Computed values

Hf2S5SeSn (Cm, #8) | PET-OMat-S+D3(BJ) (machine-learned potential) | lowest zone-center optical phonon frequency (negative if imaginary): 41.46 cm-1
Cd2HgSSe2 (Cmc2_1, #36), (010) surface plane, 11.0 Å thick | HSE06 hybrid DFT | mean nearest-neighbour (NN) spacing: 2.545 angstrom | film thickness t from the outermost nuclear positions: 9.195 angstrom | minimum nearest-neighbour distance: 2.406 angstrom
delafossite AlCuO2 (R-3m, #166) | r2SCAN+D3(BJ)-ATM | calculated widest gap in the density of states around EF: 2.245 eV | calculated highest occupied to lowest unoccupied eigenvalue gap: 2.245 eV
beta-LaS3Yb | DFT (PBEsol) | DOS within ~0.4 eV of EF: 2.908 states/eV per atom
ordered AlP0.5As0.5 (P3m1, #156), neutral As interstitial, 64-atom supercell, referenced to the pure elements | r2SCAN+D4 | ΔEf: 3.76 eV
Al4Ir5Zn (P4/mmm, #123), (110) surface plane, 8.4 Å thick | rev-vdW-DF2 | calculated VBM–CBM gap: 0.00 eV
Fe2Ge2Np (I4/mmm, #139) | TASK | calculated VBM–CBM gap: 0.00 eV
BaAuSn3 (I4mm), Cd substituting for Au, 1 in 5 | HSE06 hybrid DFT | DOS within ~0.4 eV of EF: 0.267 states/eV per atom
NiPd5 (R32, #155) | HSE06 hybrid DFT (remark: doubtful: it includes the strain energy of another functional's geometry) | heat of formation: -0.10 eV per atom
IrLi4O5 (I4/m, #87) | SevenNet-0 (machine-learned potential) (remark: doubtful: it relaxed to a cell whose proportions differ from the given one's by over 8%) | elastic modulus C44: 48.43 GPa | Hill-averaged Poisson ratio: 0.304
Hf2S4TaTe2 (Cm, #8) | r2SCAN+rVV10 | heat of formation: -1.20 eV per atom
HfP4V6 (P-6m2, #187), neutral vanadium on the P site (9-fold site), 33-site supercell | DFT (PBEsol) (remark: doubtful: the average over energy may be far from the value at the Fermi level itself, and can even change the other way) | DOS within ~0.4 eV of EF: 0.902 states/eV per atom
Al2Ca3Ga4 (C2/m, #12), (010) surface plane, 6.6 Å thick | r2SCAN+SOC | DOS within ~0.2 eV of EF: 0.486 states/eV per atom
Se5Sn (C2/m, #12) | r2SCAN+D3(BJ) | electron band mass: 0.30 m₀
ordered Cs0.5Rb0.5HCl2 (I422, #97), (100) surface plane, 10.7 Å thick | HISS+SOC | calculated smallest valence-to-conduction band gap at the same k-point: 6.923 eV
Ca2InIr2Sn3 (Cm, #8), (010) surface plane, 10.8 Å thick | SOGGA | DOS within ~0.2 eV of EF: 0.592 states/eV per atom